DFT results

Crystal & Space group & Theory & Energy relative to the Ia-3 structure [meV/atom] \\
\hline
indium oxide & Pnma & PBE & 225.8 \\